With r2SCAN meta-GGA, we obtain for tetragonal V2TlNSe2 in P4/mmm a calculated band gap of 0.00 eV. Calculations on orthorhombic HfAgRbTe3 in Cmcm with r²SCAN+rVV10 yield a calculated band gap of 0.07 eV.